Computed values

crystal; case; functional; quadrupole coupling eQVzz/h of ⁷³Ge [MHz]; field-gradient asymmetry η; net spin on the atom (in its Voronoi cell) [electrons]
α-quartz germanium dioxide; Y-on-Ge substitution complexed with a F-on-O substitution, charge +1, spin 1/2, about C1 symmetry, nucleus: Ge with 4 O at 1.73 to 1.74 Å, 4.41 Å from the atom with the most spin; HSE06; 7.19; 0.88; 0.000